Calculated properties

AlNi5SeS in Cmcm / LDA (remark: doubtful: it includes the strain energy of another functional's geometry) / Ni5AlSe2–Ni5AlS2 mixing energy (I4/mmm endmembers as reference): -1.641 meV per atom